Simulation summary

| Formula | System | Theory | Remark | Result |
|---|---|---|---|---|
| wurtzite GaN co-doped with Sr (8.33% of cation sites) and Ti (8.33% of cation sites) | zero external stress, single Ga40Sr4Ti4N48 SQS cell, lowest-lying free (unconstrained) switching path found, 48-f.u. cell | HSE06 on r2SCAN+rVV10 geometries | - | computed E_gap (at the transition state) 2.66 eV |
| rutile TiO2 with 2 Ga for Ti and 1 O vacancy in 8 formula units | lowest arrangement found, (101) film clamped to the lattice of SnO2, space group P1 | DD-PBE0 on r2SCAN+rVV10 geometries | not checked against measurements; for one orientation of the dopants | computed E_gap 3.77 eV |